We ran PBEsol on the band of the O-H stretch of weakly hydrogen-bonded OH bonded to Si (one mode per cell) at the reacting site after the step O-SiMe3* + SiH2Cl2 → O-SiH2Cl* + SiMe3Cl (earlier: SiMe3(NMe2) binds at O-H and loses NMe2 as HNMe2) on SiO2(101) (α-cristobalite, 4.9 single silanols/nm²) (1.6 nm² supercell) (remark: such values missed their lab check in r2SCAN+rVV10; the product may have lower forms) and found that its harmonic wavenumber is 3579 cm-1.

We ran rev-vdW-DF2 on the band of the C-O stretch of CO bonded to Ru (the higher in wavenumber of 2 such; one mode per cell) at the reacting site after the step Ru(dmbd)(CO)3 → Ru(dmbd)(CO)2* + CO (dmbd = 2,3-dimethylbutadiene) on β-Si3N4(0001) with surface densities of 6.0 nm⁻² for NH2 and 6.0 nm⁻² for NH (1.5 nm² supercell) (remark: such values missed their lab check in r2SCAN+rVV10; the product may have lower forms) and found that its harmonic wavenumber is 1953 cm-1.

We ran rev-vdW-DF2 on the band of the bend of OH bonded to Ga and In (the higher in wavenumber of 2 such; one mode per cell) at the reacting site before the step O-GaMe2* + H2O → O-GaMe(OH)* + CH4 (earlier: GaMe3 binds at O-H and loses Me as CH4) on amorphous InGaZnO4 with a surface OH density of 6.9 nm⁻² (1.2 nm² supercell) (remark: such values missed their lab check in r2SCAN+rVV10; one small patch, and a learned potential made the glass) and found that its harmonic wavenumber is 1011 cm-1.